{"formula": "clean m-HfO2(-111)", "case": "one impact of a neutral 50 eV Ar atom, angle of incidence 75° (normal = 0°), 1.67 Å from Hf 0.9 Å below the top and 1.94 Å from O 0.4 Å below the top, 0 K, depth below the topmost host atom, negative for positions above it", "xc": "r2SCAN molecular dynamics", "remark": "one trajectory, not a mean", "kinetic energy of the projectile at t = 0.8 fs [eV]": 50.02, "kinetic energy of the projectile at t = 5 fs [eV]": 50.05, "kinetic energy of the projectile at t = 9.2 fs [eV]": 50.06, "kinetic energy of the projectile at t = 13.4 fs [eV]": 50.04, "kinetic energy of the projectile at t = 17.6 fs [eV]": 50.01, "kinetic energy of the projectile at t = 21.7 fs [eV]": 49.97}
{"formula": "rutile SnO2", "sg": "P42/mnm, tetragonal", "case": "gallium-zinc pair (GaSn–ZnSn), charge -2, spin 1/2, about Cs symmetry, nucleus: Sn with 6 O at 2.05 to 2.09 Å, 3.63 Å from the atom with the most spin", "xc": "DD-PBE0 on HSE06 geometries", "Voronoi spin population of the atom [electrons]": 0.000}
{"formula": "amorphous ternary oxide containing indium and zinc in a mole ratio of 1 to 5", "case": "Zn atom (bonded to 5 O; 3.22 Å from the defect) at interstitial H (charge +1; as a hydroxyl; nearest metals In at 2.5 Å, Zn at 2.5 Å, Zn at 2.6 Å, Zn at 2.8 Å and Zn at 2.8 Å)", "xc": "HSE06 on r2SCAN geometries", "remark": "such values missed their lab check; a learned potential made the glass; includes a lasting rearrangement of the glass; the sign means little, as η is near 1", "⁶⁷Zn quadrupolar coupling constant C_Q [MHz]": -7.1}
{"formula": "Ga dangling bond back-bonded to three N atoms near the interface of SiO2 on the polar faces of Al0.25Ga0.75N", "case": "0.6 Å into the Al0.25Ga0.75N from interface 1, the metal face, (0001), of Al0.25Ga0.75N against SiO2, total charge 0, reaction: among the atoms of Ga-H + HF, a step that breaks Ga-H and F-H and forms Al-F and H-H", "xc": "HISS", "remark": "one path at one site in one model; a more direct path may be much lower; an end point may not be fully relaxed; not checked against measurements", "TS energy vs. isolated neutral passivated site + HF(g) [eV]": -0.54}
{"formula": "HO2⁻-mediated Ge–Ge bond oxidation of the Ge model cluster Ge(OH)F2–GeH3 in water", "case": "3 extra explicit H2O, [etchant] = 1 M, multistep oxidation pathway", "xc": "PBE0-D3(BJ)/SMD//B3LYP-D4", "remark": "this method missed its lab check; the change with temperature is unreliable; B3LYP-D4 and ωB97M-V disagree, so the saddle may be misplaced; ωB97M-V's barriers for Ge and SiGe are far above those from measured etch rates", "per-bond log10 TST rate (rate in s⁻¹) for 1 M etchant at T = 80 °C": 1.3}
{"formula": "bare monoclinic ZrO2(-111)", "case": "Si atom (bonded to 3 H and N, and to O of the surface) of intact adsorbed trisilylamine, coverage 0.75 per nm²", "xc": "HSE06 ΔSCF on r2SCAN+rVV10 geometries", "remark": "its lab check passed, but had no case like this; at best metastable, as a reacted form is lower", "BE(Si 2p3/2) relative to E_vac of the surface prior to adsorption (single-line experimental calibration) [eV]": 105.77}
{"formula": "Pt2Al3", "sg": "P-3m1", "case": "free-standing 3.11 nm thick (0001) film, 30 atomic layers, both faces Al-terminated and cut 0.97 Å above the next Pt layer", "xc": "PBEsol + non-self-consistent spin-orbit coupling on rescaled r2SCAN geometries", "g(EF), electronic density of states per atom at the Fermi level [states/(eV atom)]": 0.202}
{"formula": "amorphous ternary oxide containing indium and zinc in a mole ratio of 5 to 1", "case": "Zn atom (bonded to 3 O; to 4 O without the defect; 2.40 Å from the defect) at interstitial H (charge -1; as a hydroxyl; nearest metals Zn at 2.4 Å, In at 2.6 Å, In at 2.6 Å, In at 2.7 Å and In at 2.9 Å)", "xc": "HSE06 on r2SCAN geometries", "remark": "such values missed their lab check; a learned potential made the glass; metals trap two of the electrons, and in HSE06 such forms are almost never as stable as charge +1; includes a lasting rearrangement of the glass", "⁶⁷Zn quadrupolar coupling constant C_Q [MHz]": -8.2}
{"formula": "hydroxylated α-Al2O3(0001), with 15.3 bridging OH per nm²", "case": "C atom (in CH3Al; bonded to 3 H and Al) of the adsorbed product of the step O-H* + O-AlMe2* → (O)2AlMe* + CH4 (earlier: AlMe3 monomer binds at O-H and loses Me as CH4), coverage 0.73 per nm²", "xc": "r2SCAN ΔSCF on r2SCAN+rVV10 geometries", "remark": "not checked against measurements; the product may have lower forms", "C 1s core-level shift with respect to C bound to 3 H and Al in gaseous TMA [eV]": -1.68, "initial-state shift ΔE_init(C 1s) relative to C bonded to 3 H and Al in a free AlMe3 molecule [eV]": -0.94}
{"formula": "interstitial H in amorphous In-Ga-Sn-O with an In:Ga:Sn atomic ratio of 1:1:1", "case": "+1 charge state, Ga–OH–Sn hydroxyl, d(Ga–O) = 1.95 Å, d(Sn–O) = 2.19 Å, d(H···O) = 2.06 Å to the next O", "xc": "r²SCAN", "remark": "a learned potential made the glass; this method's wavenumbers just missed their lab check", "harmonic O–H stretch wavenumber [1/cm]": 3546, "O-H bond length [Å]": 0.976, "QTAIM charge of H [e]": 0.60}
{"formula": "Ge-Si bond breaking by acid hydrolysis (H3O⁺, aqueous) in the Ge(OH)3-SiH3 cluster model of SiGe", "case": "dissociative reaction path, 1 M etchant, 3 added explicit waters", "xc": "LC-ωPBE-D3(BJ)/SMD//B3LYP-D4", "remark": "this method missed its lab check; no saddle was found, so a constrained structure stands in for it; probably too high, as the hydronium must stay beside the bond", "Gibbs energy change from the separated reactants to transition state 2 (formation of the Ge–O bond accompanied by hydrogen transfer) at 25 °C [kJ/mol]": 190.3}
{"formula": "interstitial H near the SiO2/GaN(1-100) interface", "case": "depth of 1.9 Å in amorphous SiO2 from interface 2, 1 O neighbor(s) in charge state +1, 1 Si neighbor(s) in charge state -1", "xc": "HSE", "remark": "one site in one model; its depth differs with its charge; this method missed its lab check; includes rebonding", "1D configuration coordinate offset ΔQ, charge states +1/-1 [amu^½ Å]": 9.5}
{"formula": "clean GaN(10-10) surface", "case": "ordered monolayer of the sulfonic acid C4H10O3S (R-SO3H → RSO3* + H*, R = butyl, H* on a surface anion), surface density 4.06 molecules per nm², 2 in each cell", "xc": "optB88-vdW on rev-vdW-DF2 geometries", "remark": "this kind of calculation missed its lab check; such changes were mostly too negative", "WF shift vs. uncoated substrate (flat-band vacuum-level step) [eV]": -0.58}
{"formula": "polar orthorhombic ZrO2 (space group 29) with cation-site Zn at 3.12% and compensating O vacancies on 1.56% of the O sublattice", "case": "epitaxially strained to the (001) plane of the polar phase at 0% biaxial strain, in its own lowest-energy orientation, single Zr31ZnO63 SQS", "xc": "r²SCAN", "remark": "not checked against measurements", "energy referenced to the polar Pca21 film [meV per formula unit]": 0.0}
{"formula": "aqueous cleavage of the Ga-O bond of [Ga(OH)3-OSi(OH)3]⁻ (a cluster model of a silicate of Ga) by H2O2 (keeping its O-O bond)", "case": "explicit solvation by 3 further H2O, 1 mol dm⁻³ etchant, mechanism in which the metal first coordinates the new ligand", "xc": "ωB97M-V/C-PCM//B3LYP-D4", "remark": "this method missed its lab check; includes the metal's uptake of water; the metal may hold too few waters; forms with a further bridge, which can be much lower, were left out", "Gibbs free energy of the first transition state (Ga-O bond formation and H transfer) relative to the separated reactants at 25 °C [kJ/mol]": 36.5}
{"formula": "pristine Co(0001)", "case": "surface Co atom (bonded to 9 Co, and to F of the adsorbate; level with the adsorbate-free surface's top heavy atom; one of 7 alike) beside the adsorbed product of the step WF6 → WF5* + F*, areal coverage of 1.19 per square nanometer", "xc": "r2SCAN ΔSCF on r2SCAN+rVV10 geometries", "remark": "its lab check passed, but had no case like this; the product may have lower forms; about the mean of a spin-split line", "Co 2p3/2 binding energy shift relative to the substrate peak [eV]": -0.10, "ΔBE_initial(Co 2p3/2) vs. substrate peak [eV]": -0.14, "final-state term of ΔEB(Co 2p3/2) relative to the substrate peak [eV]": 0.04}